B3LYP predicts that orthorhombic perovskite neodymium scandium oxide has a bulk modulus of 165 GPa.